First-principles data

With B3PW91, we obtain for ordered Cd<sub>0.75</sub>Zn<sub>0.25</sub>S<sub>0.25</sub>Se<sub>0.75</sub> [Amm2, orthorhombic] a computed energy band gap of 1.81 eV.
Calculations on SrCaScCuO<sub>6</sub> [F-43m, cubic] with PBEsol yield a computed energy band gap of 0.00 eV.
With HSE06, we obtain for the (100) face of CaCuPtGe<sub>2</sub> [I-4m2, tetragonal] (slab thickness = 8.4 Å) a computed energy band gap of 0.00 eV.
With HSE12s, we obtain for the (11-20) face of Nb<sub>4</sub>CuGaC<sub>2</sub> [P-6m2, hexagonal] (slab thickness = 4.7 Å) a computed energy band gap of 0.00 eV.
Calculations on BeCdO2 [I-42d] with HSE06 yield a computed energy band gap of 2.93 eV.
Calculations on NiAuBi3 [P21/m] with LDA yield a computed energy band gap of 0.00 eV.
With r²SCAN, we obtain for tetragonal WO<sub>3</sub> [P4/ncc, tetragonal] (remark: doubtful: the cell's symmetry or starting geometry may have kept it from a lower structure) a computed energy band gap of 0.92 eV. In the lab, WO3 (P21/c) shows a band gap of 2.7 eV (indirect).
Calculations on a (100) thin film of Ta<sub>4</sub>N<sub>5</sub> (roughly 14 angstroms thick) with HSEsol yield a computed energy band gap of 0.00 eV.
With HSE06, we obtain for BaAs2P [C2/m] a computed energy band gap of 0.96 eV.
With HSE06+D3(BJ), we obtain for ordered Hf<sub>0.6</sub>Ti<sub>0.4</sub>SSe [Cm, monoclinic] a computed energy band gap of 0.69 eV.
With LDA, we obtain for the (100) surface of GaAl4As2Sb3 [I-4m2] (4.2 Å film) a computed energy band gap of 0.99 eV.
Calculations on the (11-20) face of YGaGe [P3m1, trigonal] (slab thickness = 4.1 Å) with HSE06 yield a computed energy band gap of 0.00 eV.
Calculations on the (110) face of Mg<sub>2</sub>Zn<sub>3</sub>Al<sub>2</sub> [C2/m, monoclinic] (slab thickness = 11.1 Å) with HSE06 yield a computed energy band gap of 0.00 eV.
With HISS, we obtain for the (001) face of ordered Sc<sub>0.6</sub>Ga<sub>0.4</sub>N [Immm, orthorhombic] (slab thickness = 7.7 Å) a computed energy band gap of 1.38 eV.
Calculations on a sheet of SnTeS4 [C2/m] (2 layers) with HSE06+D3 yield a computed energy band gap of 1.33 eV.
With EV93, we obtain for the (010) face of Rh<sub>2</sub>CoCu<sub>2</sub>Al<sub>5</sub> [Amm2, orthorhombic] (slab thickness = 8.3 Å) a computed energy band gap of 0.00 eV.